First-principles data

[DFT-r2SCAN] Er3Pd4Al4 (Immm): modulus of elasticity in shear = 21 GPa, elastic modulus (E) = 60 GPa
[DFT-PBEsol] V2Pt3 (I4/mmm): modulus of elasticity in shear = 132 GPa, elastic modulus (E) = 341 GPa